Computed values

According to r2SCAN+rVV10, Mg(SCN)2 (C2/m) has a minimum optical vibrational frequency of 125 cm-1, a highest zone-centre vibrational frequency including the LO shift of 2235 cm-1, a total width Δω of the hyperbolic spectral ranges of 218 cm-1 and a lowest polar phonon frequency of 149 cm-1.
At the PBEsol, from the optical spectrum level, intermetallic PdAl2 (Fm-3m) (wavelength: 633, thickness: 10) shows a Drude plasma energy ħω_p of 8.37 eV.
According to DFT-r2SCAN, potassium thallium fluoride (K3TlF4) (I4/mmm) has a m_e* of 0.93 m0.
At the DFT-r2SCAN level, barium copper sulfur fluoride (P4/nmm) shows a magnetic moment of 0.00 Bohr magnetons per atom.
According to DFT-r2SCAN, CaCu3Zn2 (Amm2) has a solar absorptance of a flat surface of 21 %, a negative of the ratio of the real to the imaginary part of the permittivity at 800 nm of 2.52, a reflectance (800 nm) of 87 %, a luminous transmittance in daylight (10 nm film) of 48 %, a polarization-dependent reflectance difference (800 nm) of 13 points and a ratio of the two largest principal plasma energies (smaller/larger) of 0.74.
According to DFT-PBEsol, NaBaCoH6 (F-43m) has a magnetic moment of 0.00 Bohr magnetons per atom.
At the DFT-r2SCAN level, LaMg2Si2H (P4/mmm) shows a ρ_calc of 3.76 g/cm^3, an E_compound − E_competing phases of 4 meV/atom, an E_coh of 3.68 eV atom⁻¹ and an electronic DOS g(E_F) of 0.16 per eV per atom.
According to DFT-r2SCAN, Na5CuPoO2 (P4/mmm) has a magnetic moment of 0.00 Bohr magnetons per atom.